{"compound": "AgMg(110)/rhombohedral perovskite-type LaAlO3(10−10) interface", "method": "r2SCAN+rVV10", "remark": "this method failed a lab check: a work of adhesion's change between two substrates", "separation work [J m-2]": 0.960, "W_adh (upper limit 2 × metal surface energy) [J m-2]": 0.963, "contact angle (CA) [°]": 96.7}
{"compound": "cubic ScPt3(111)/TiSi2(010) [Fddd] junction", "method": "r2SCAN+rVV10", "ideal work of separation (W_sep) [J m-2]": 3.93, "d_min (film–substrate) [Å]": 2.30, "work function difference (film minus the substrate) [eV]": 0.591}